DFT results

| formula | symmetry | functional | effective mass of electrons [m₀] |
|---|---|---|---|
| Sr2CdC3N6 | C2/m | TASK | 1.09 |
| Ca2SCl2 | P-3m1 | r2SCAN+rVV10 | 0.65 |